Simulation summary

CsLiOs2O8 [C2/m] | r2SCAN | energy separation to the next valence band of the same spin 0.00 eV
Ag₂Mn₃Br₈ [R3̄m] | r²SCAN+U+rVV10 | energy separation to the next valence band of the same spin 0.00 eV
K₄La₃PuO₈ [R3̄m] | r2SCAN | energy separation to the next valence band of the same spin 0.10 eV | depth of the opposite-spin valence-band top below the VBM 2.99 eV
CaVSiO5 [C2/c] | r²SCAN+U | energy separation to the next valence band of the same spin 0.07 eV